Computed values

* orthorhombic GaLu3Ge [Pmc21]: r²SCAN ρ 9.75 g/cm3, E_hull (compound itself excluded from the hull) 40 meV/atom, energy of cohesion 4.66 eV/atom, D(EF) 0.31 per eV per atom
* rhombohedral RhKF6 [R-3]: r²SCAN ρ 3.71 g/cm3, E_hull (compound itself excluded from the hull) -61 meV/atom, energy of cohesion 3.51 eV/atom
* rhombohedral ZnLaNS [R3m]: r2SCAN+rVV10 ρ 5.32 g/cm3, energy of cohesion 4.85 eV/atom
* Ta2NbS6 [P-31m]: r2SCAN+rVV10 ρ 6.13 g/cm3, E_hull (compound itself excluded from the hull) 28 meV/atom, energy of cohesion 5.85 eV/atom, D(EF) 0.56 per eV per atom
* K2NiPdF6 [I4/m]: r2SCAN+U ρ 4.21 g/cm3, E_hull (compound itself excluded from the hull) 7 meV/atom
* orthorhombic V2TiO4 [Imma]: r2SCAN+U ρ 4.57 g/cm3
* Rb3AgC4 [R-3m]: r²SCAN ρ 3.06 g/cm3, E_hull (compound itself excluded from the hull) 296 meV/atom, energy of cohesion 4.18 eV/atom
* monoclinic K4O3 [C2/m]: r²SCAN ρ 2.41 g/cm3, E_hull (compound itself excluded from the hull) 9 meV/atom, energy of cohesion 2.87 eV/atom
* rhombohedral MoMn3O6 [R3]: r2SCAN+U ρ 5.21 g/cm3, E_hull (compound itself excluded from the hull) 48 meV/atom
* anti-K2NiF4-type Ca4As2O: r²SCAN ρ 3.42 g/cm3, E_hull (compound itself excluded from the hull) -51 meV/atom, energy of cohesion 4.37 eV/atom
* monoclinic Tl4Sm3Li9 [C2]: GGA-PBEsol ρ 6.64 g/cm3, D(EF) 0.45 per eV per atom
* monoclinic MoSmO4Cl [C2/m]: HSE ρ 4.52 g/cm3
* monoclinic BiRbP2O7 [Cm]: r²SCAN ρ 4.34 g/cm3, E_hull (compound itself excluded from the hull) 34 meV/atom, energy of cohesion 4.92 eV/atom
* Pb3BrF5 [P21/m]: GGA-PBE ρ 7.33 g/cm3, E_hull (compound itself excluded from the hull) 19 meV/atom, energy of cohesion 3.89 eV/atom
* CuFe2TiO6 [P1]: r2SCAN+U ρ 5.16 g/cm3
* ZrTaB5 [C2/m]: r²SCAN ρ 8.34 g/cm3, E_hull (compound itself excluded from the hull) 36 meV/atom, energy of cohesion 7.10 eV/atom, D(EF) 0.14 per eV per atom
* CdPbBi2 [P-6m2]: GGA-PBEsol ρ 9.59 g/cm3, D(EF) 0.53 per eV per atom
* triclinic zirconium trichloride (ZrCl3) [P-1]: r2SCAN+D4 ρ 3.30 g/cm3, E_hull (compound itself excluded from the hull) 40 meV/atom [experimental value: ZrCl3 (phase not stated): density 3.05 g/cm³]
* orthorhombic strontium mononitride (SrN) [Cmce]: r²SCAN ρ 4.70 g/cm3, E_hull (compound itself excluded from the hull) 148 meV/atom, energy of cohesion 3.82 eV/atom
* tetragonal GdCs5S4 [P42mc]: GGA-PBE ρ 3.40 g/cm3, E_hull (compound itself excluded from the hull) 44 meV/atom, energy of cohesion 3.26 eV/atom
* orthorhombic Si2O5H2 [Cmc21]: r2SCAN+rVV10 ρ 2.08 g/cm3, E_hull (compound itself excluded from the hull) 44 meV/atom, energy of cohesion 5.52 eV/atom [experimental value: Si2O5H2 (monoclinic, P2/c): density 2060 kg/m³]
* hexagonal PbHgBa [P-6m2]: r²SCAN ρ 8.93 g/cm3, E_hull (compound itself excluded from the hull) 31 meV/atom, energy of cohesion 2.39 eV/atom, D(EF) 0.07 per eV per atom
* U2Ga2Te [R-3m]: GGA-PBE ρ 10.03 g/cm3, E_hull (compound itself excluded from the hull) 103 meV/atom, energy of cohesion 4.29 eV/atom, D(EF) 1.41 per eV per atom
* WP [P-6m2]: GGA-PBE ρ 12.18 g/cm3, energy of cohesion 6.35 eV/atom, D(EF) 0.39 per eV per atom [experimental value: WP (MnP-type, Pnma): density 12.3 g/cm³]